Computed values

When Tl2U3NpO12 (space group R-3m) is calculated with r2SCAN+U, the mean Bader basin volume (Tl) is 38.0 Å³, the mean Bader basin volume (U) is 14.4 Å³, the mean Bader basin volume (Np) is 16.9 Å³ and the mean Bader basin volume (O) is 17.1 Å³.
When tetragonal Ca5PdPt2 (space group I4/mcm) is calculated with DFT-r2SCAN, the mean Bader basin volume (Ca) is 16.1 Å³, the mean Bader basin volume (Pd) is 50.9 Å³ and the mean Bader basin volume (Pt) is 37.0 Å³.
When rhombohedral TiSeS (space group R3m) is calculated with r2SCAN+rVV10, the mean Bader basin volume (Ti) is 9.1 Å³, the mean Bader basin volume (Se) is 28.6 Å³ and the mean Bader basin volume (S) is 26.3 Å³.
We ran r2SCAN+U on La3CeCu2O8 (space group P4mm) and found that its mean Bader basin volume (La) is 17.7 Å³, its mean Bader basin volume (Ce) is 15.8 Å³, its mean Bader basin volume (Cu) is 12.7 Å³ and its mean Bader basin volume (O) is 12.7 Å³.
We ran DFT-r2SCAN on Sr2AgZn3Si4 (space group P-4m2) and found that its mean Bader basin volume (Sr) is 18.1 Å³, its mean Bader basin volume (Ag) is 20.7 Å³, its mean Bader basin volume (Zn) is 16.3 Å³ and its mean Bader basin volume (Si) is 21.9 Å³.
We ran r2SCAN+rVV10 on triclinic FrTe3Se (space group P-1) and found that its mean Bader basin volume (Fr) is 43.6 Å³, its mean Bader basin volume (Te) is 41.1 Å³ and its mean Bader basin volume (Se) is 34.8 Å³.
We ran r2SCAN+U on triclinic Mn2TiV3(PO4)6 (space group P1) and found that its mean Bader basin volume (Mn) is 11.6 Å³, its mean Bader basin volume (Ti) is 6.7 Å³, its mean Bader basin volume (V) is 7.5 Å³, its mean Bader basin volume (P) is 2.8 Å³ and its mean Bader basin volume (O) is 15.3 Å³.
We ran DFT-r2SCAN on rhombohedral Ti3RuSe6 (space group R-3) and found that its mean Bader basin volume (Ti) is 9.8 Å³, its mean Bader basin volume (Ru) is 15.4 Å³ and its mean Bader basin volume (Se) is 25.3 Å³.
We ran DFT-r2SCAN on La4Pd12Sn (space group Im-3m) and found that its mean Bader basin volume (La) is 19.6 Å³, its mean Bader basin volume (Pd) is 19.3 Å³ and its mean Bader basin volume (Sn) is 19.3 Å³.
When orthorhombic YNi2Zn10 (space group Cmcm) is calculated with DFT-r2SCAN, the mean Bader basin volume (Y) is 15.3 Å³, the mean Bader basin volume (Ni) is 13.7 Å³ and the mean Bader basin volume (Zn) is 14.4 Å³.
When monoclinic Cu2SeS3 (space group Pm) is calculated with DFT-r2SCAN, the mean Bader basin volume (Cu) is 11.3 Å³, the mean Bader basin volume (Se) is 21.5 Å³ and the mean Bader basin volume (S) is 19.7 Å³.
We ran DFT-r2SCAN on trigonal MoMn3Ga2C2 (space group P3m1) and found that its mean Bader basin volume (Mo) is 13.5 Å³, its mean Bader basin volume (Mn) is 9.9 Å³, its mean Bader basin volume (Ga) is 16.3 Å³ and its mean Bader basin volume (C) is 9.4 Å³.